C<sub>Si</sub>-V<sub>O</sub> in low quartz (silica) (total magnetic moment 0 μB for q = +2 and 1 μB for q = +1, metastable configuration at q = +2) was studied in HSE06 hybrid DFT (remark: one charge is never the lowest (negative U)), where its ε(2+/+) − E<sub>v</sub> equals 3.11 eV and its E<sub>c</sub> − ε(2+/+) equals 4.72 eV.
Within HSE06 hybrid DFT, F on O's site next to Sc on Hf's site in HfZrO4 (space group Pc) (polar orthorhombic phase, Hf and Zr in alternate (001) planes, charge +1, spin 1/2, on the O site with 2 Hf and 1 Zr at a mean 2.11 Å, about C1 symmetry, nucleus: O with 2 Zr at 2.06 to 2.15 Å and 1 Hf at 2.13 Å, 2.68 Å from the atom with the most spin) (remark: a lower, rearranged state exists) is found to have a smallest-magnitude principal value of the ¹⁷O hyperfine tensor of 0.97 MHz, a ¹⁷O A-tensor eigenvalue of intermediate magnitude of 1.18 MHz, a ¹⁷O A-tensor eigenvalue of largest magnitude of -18.6 MHz and a core correction A<sub>1c</sub> to the ¹⁷O Fermi-contact hyperfine coupling of 5.33 MHz.
Within r2SCAN on HSE06 geometries, Al<sub>Hf</sub>-Li<sub>i</sub> in monoclinic hafnium oxide (space group P2<sub>1</sub>/c, No. 14) (charge +1, spin 1/2, about C1 symmetry, nucleus: Li with 5 O at 1.88 to 2.08 Å, 1 Al at 2.41 Å and 2 Hf at 2.76 to 2.84 Å, part of the defect, 1.92 Å from the atom with the most spin) is found to have an isotropic hyperfine constant a(⁷Li) of -2.63 MHz, an axial component b of the ⁷Li hyperfine tensor (A∥ = A<sub>iso</sub> + 2b) of 1.87 MHz, a nuclear quadrupole coupling constant of lithium-7 of 0.16 MHz and a Voronoi spin population of the atom of -0.004 electrons.
Within binary-encounter-Bethe (BEB) theory on G0W0 levels//ωB97X-D3(BJ), gaseous Ni(OH)(dmamp) (name: (1-dimethylamino-2-methyl-2-propoxo)(hydroxo)nickel) (remark: not checked against measurements) is found to have a Maxwellian electron-impact ionization rate coefficient at T<sub>e</sub> = 2 eV of 5.5e-16 m³/s, a Maxwellian electron-impact ionization rate coefficient at T<sub>e</sub> = 3 eV of 4.5e-15 m³/s, a Maxwellian electron-impact ionization rate coefficient at T<sub>e</sub> = 5 eV of 3e-14 m³/s and a Maxwellian electron-impact ionization rate coefficient at T<sub>e</sub> = 10 eV of 1.6e-13 m³/s.